Formula & Symmetry & Theory & E_f [eV atom⁻¹] & measured \\
\hline
H₆IrLi₃ & Pnma & r²SCAN & -0.53 & - \\
inverse spinel nickel aluminum oxide & P4₁22 & r2SCAN+U & -2.79 & NiAl2O4 (Fd-3m): formation enthalpy -459.25 kcal/mol (298 K) \\
SSb₂Se₂ & R3m & r2SCAN+rVV10 & -0.25 & - \\
Ba₃N₈O₈Si₈Sr & P1 & r²SCAN & -2.29 & - \\
BaCo₃H₂O₁₀V₂ & R3̄m & r2SCAN+U & -2.02 & - \\
AuBi₃O₆ & P2/m & r²SCAN & -1.02 & - \\
BaSm2PtO5 & P4/mbm & r²SCAN & -2.92 & - \\
Ba2Mg(BO3)2 & R-3m & r²SCAN & -3.02 & - \\
As₂CuLu & P4/nmm & r²SCAN & -0.84 & - \\
BaN & C2/m & r2SCAN+rVV10 & -0.69 & - \\
Ca₂MgN₂ & P2₁/c & r²SCAN & -0.91 & - \\
CuS₇SiY₃ & P6₃ & r²SCAN & -1.77 & - \\
Ag₂Cr₃S₈Ta & R3̄m & r²SCAN & -0.89 & - \\
AsO₅P & P2₁2₁2₁ & r²SCAN & -1.74 & - \\
Na2CuAs & Cmcm & r²SCAN & -0.47 & - \\
CoLaO₆Ru & P312 & r2SCAN+U & -1.88 & - \\
tin(II) oxide carbodiimide (Sn₂O(CN₂)) & Pccn & r²SCAN & -0.40 & - \\
CuNdSe₂ & P2₁/c & r²SCAN & -1.45 & - \\
N₁₄P₈Sr & Cmcm & r²SCAN & -0.68 & - \\
PbZrO4 & I41md & r²SCAN & -2.29 & - \\
barium diuranate (BaU₂O₇) & I4₁/amd & r²SCAN & -3.38 & formation enthalpy -3237.2 kJ/mol (298.15 K, solution calorimetry) \\
Cu₅Na₈O₁₀ & Cm & r²SCAN & -1.23 & - \\
CrCsO₇V₂ & P2/c & r2SCAN+U & -2.39 & - \\
F₇IPb₄ & Cmcm & r²SCAN & -2.34 & - \\
aluminium thiophosphate (AlPS₄) & P222 & r2SCAN+rVV10 & -0.67 & - \\
actinium oxybromide (AcOBr) & P4/nmm & r²SCAN & -3.31 & - \\
AlBa₂Te₅Y & Cmc2₁ & r2SCAN+rVV10 & -1.60 & - \\
zirconium fluoride (ZrF₄) & C2/c & r²SCAN & -4.04 & formation enthalpy -1911.3 kJ/mol (monoclinic, 298 K) \\
O₈PbSe₂Tl₂ & R3̄m & r2SCAN+rVV10 & -1.02 & - \\
AsIn₂P & P4̄m2 & r2SCAN+rVV10 & -0.35 & - \\
HgSSn & Cmcm & r2SCAN+rVV10 & -0.27 & - \\
NaO₅V₂ & Pmmn & r2SCAN+U & -2.42 & - \\